1. orthorhombic Ti<sub>2</sub>NbAl<sub>3</sub> in Cmmm, substitutional In on the Al site (next to 4 Al, 2 Nb and 6 Ti), 1 in 18: r2SCAN+SOC average DOS within approximately ±0.4 eV of the Fermi level 0.617 states/eV per atom
2. tetragonal In<sub>10</sub>Sn<sub>4</sub>Bi in I4/m, substitutional Si on the In site (8-fold site), 1 in 20: HSE06 average DOS within approximately ±0.4 eV of the Fermi level 0.403 states/eV per atom
3. monoclinic MoVSeTe<sub>3</sub> in C2/m: rVV10 average DOS within approximately ±0.4 eV of the Fermi level 0.642 states/eV per atom
4. triclinic Ag<sub>2</sub>F<sub>5</sub> in P-1: HSE06 average DOS within approximately ±0.4 eV of the Fermi level 0.091 states/eV per atom
5. cubic CaYAgCu in F-43m: optB86b-vdW average DOS within approximately ±0.4 eV of the Fermi level 0.716 states/eV per atom
6. rhombohedral BaMgCu<sub>2</sub> in R-3m, substitutional Ga on the Mg site, 1 in 8: r2SCAN+rVV10 average DOS within approximately ±0.4 eV of the Fermi level 0.516 states/eV per atom
7. monoclinic Hf<sub>2</sub>TaSn<sub>2</sub>Se<sub>10</sub> in C2/m: PBEsol average DOS within approximately ±0.4 eV of the Fermi level 0.240 states/eV per atom
8. hexagonal LaIr<sub>3</sub>Ni<sub>2</sub> in P6/mmm, neutral Ir-on-Ni antisite, 36-atom cell: BEEF-vdW average DOS within approximately ±0.4 eV of the Fermi level 0.945 states/eV per atom
9. CuAu-type NiPt, substitutional Li on the Pt site, 1 in 16: PBEsol average DOS within approximately ±0.4 eV of the Fermi level 1.466 states/eV per atom, electron spin polarization in an energy window around E<sub>F</sub> -32.88 %, net spin magnetisation per cell 15.36 μ_B, highest spin magnetic moment among all atomic sites 0.687 μ_B
10. hexagonal Zr<sub>5</sub>AgSn<sub>3</sub> in P6<sub>3</sub>/mcm, neutral vacant Zr site (14-fold site), 36-atom cell: HSE06 average DOS within approximately ±0.4 eV of the Fermi level 0.587 states/eV per atom
11. rhombohedral Ti<sub>9</sub>Ge<sub>2</sub>Te<sub>16</sub> in R3m, far pair: rVV10 average DOS within approximately ±0.4 eV of the Fermi level 0.605 states/eV per atom, pair binding energy (negative = bound) 0.091 eV
12. monoclinic PdNb<sub>2</sub>S<sub>6</sub> in C2/m, substitutional Cl on the S site (site 1 of 3), 5.56% Cl: TM average DOS within approximately ±0.4 eV of the Fermi level 0.176 states/eV per atom
13. Nb3Mo3AgAl in R3: HSE03 average DOS within approximately ±0.4 eV of the Fermi level 0.884 states/eV per atom
14. tetragonal Ti<sub>2</sub>Ru<sub>3</sub>Ga in P4/mmm: AM05 (remark: doubtful) average DOS within approximately ±0.4 eV of the Fermi level 0.456 states/eV per atom
15. tetragonal Pd<sub>5</sub>Ag<sub>2</sub>Te in I4mm, substitutional I on the Te site, 1 in 4: r2SCAN+D3(BJ)-ATM+SOC average DOS within approximately ±0.4 eV of the Fermi level 0.450 states/eV per atom
16. trigonal Ba<sub>3</sub>YHf<sub>2</sub>O<sub>9</sub> in P-3m1, neutral vacant Ba site (site 1 of 2), 30-atom cell: HISS+SOC average DOS within approximately ±0.4 eV of the Fermi level 0.568 states/eV per atom